Computed values

hexagonal HfFe6Ge6 (10-11) in P6/mmm, film 3.8 angstroms in thickness; PBEsol (remark: not the ground state); D(E) averaged from about 0.2 eV below to about 0.2 eV above EF: 0.905 states/eV per atom; degree of spin polarisation around EF: 5.18 %; maximum local spin moment: 2.213 μB
orthorhombic WTiO4 (100) in Imm2, film 4.0 angstroms in thickness; r²SCAN; ionization energy: 4.63 eV
ferrotapiolite (iron(II) tantalate), (100) surface, film 4.8 angstroms in thickness; HSE06; net magnetic moment μ: 0.44 μ_B/atom
α-gallium nitride, neutral Ga_i center, supercell of 36 atoms; PBE; displacement d_max of the most displaced host atom: 0.859 Å